First-principles data

| Compound | Symmetry | Case | Method | Result |
|---|---|---|---|---|
| Nd4N2Se3 | C2/c, No. 15 | - | r2SCAN meta-GGA | rms displacement along one axis at 0 K (Nd) 0.035 Å; rms displacement along one axis at 0 K (N) 0.056 Å; rms displacement along one axis at 0 K (Se) 0.044 Å |
| NaSnN | P63mc | at 600 K | r²SCAN+rVV10 | frequency below which heat is carried in 100 nm grains (50%) 105 cm-1; frequency below which heat is carried in 100 nm grains (90%) 165 cm-1 |